First-principles data

H interstitial near the interface of SiO₂ on the (0001) and (000-1) faces of 4H-SiC, model 3, 1.4 Å into the amorphous SiO2 from interface 1, the Si face, (0001), of 4H-SiC against SiO2, bonded to 1 C at charge +1, bonded to 1 C at charge -1 by HSE06 (remark: one site in one model; its rebonding leaves an atom further out short of a bond; this method missed its lab check) => Fermi-contact term A_iso for Si-29, atom of highest spin density, q = 0 -657.2 MHz
nitrogen vacancy (V_N) in the vicinity of the Si₃N₄/Si(001) interface, 0.5 Å into the Si from interface 2, at a site bonded to 3 Si by HSE06 (remark: one site in one model; the carrier is trapped on other atoms nearby; its rebonding leaves an atom further out short of a bond; this method missed its lab check) => Fermi-contact term A_iso for Si-29, atom of highest spin density, q = 0 -212.2 MHz
B on Si's site with added H near the interface of SiO2 on Si(001), 7.8 Å into the Si from interface 1 by HSE06 (remark: one site in one model; this method missed its lab check) => Fermi-contact term A_iso for Si-29, atom of highest spin density, q = -1 -152.5 MHz
oxygen vacancy (V_O) in the vicinity of the Si₂N₂O/Si(001) interface, 0.3 Å into the amorphous Si2N2O from interface 1, at a site bonded to 2 Si by HSE06 (remark: one site in one model; the carrier is trapped on other atoms nearby; this method missed its lab check) => Fermi-contact term A_iso for Si-29, atom of highest spin density, q = +1 -53.3 MHz